Simulation summary

| Crystal | Case | Method | Remark | Shortest bond length Si-Co [Å] | Longest bond length Si-Co [Å] | Bond length Si-Si [Å] | Bond length Si-O (to the adsorbate) [Å] |
|---|---|---|---|---|---|---|---|
| bare CoSi2(111) slab whose topmost trilayer is Si–Co–Si | surface Si atom (bonded to 3 Co and 2 Si, and to 2 O of the adsorbate; 0.1 Å above the adsorbate-free surface's top heavy atom) beside intact adsorbed O3, surface coverage 0.91 nm⁻² | r2SCAN+rVV10 | at best metastable, as a reacted form is lower | 2.14 | 2.35 | 2.56 | 1.77 |